Computed values

When diffusion of Si within the plane of the Σ3 (112)/[1-10] symmetric tilt GB of FCC Rh is calculated with r2SCAN meta-GGA (remark: this method missed its lab check), the E_m(Si_Rh–V_Rh) along [1-10] is 0.90 eV, the E_m(Si_Rh–V_Rh) along [11-1] is 0.94 eV, the E_m of the Si interstitial/interstitialcy along [1-10] is 1.41 eV and the E_m of the Si interstitial/interstitialcy along [11-1] is 2.32 eV.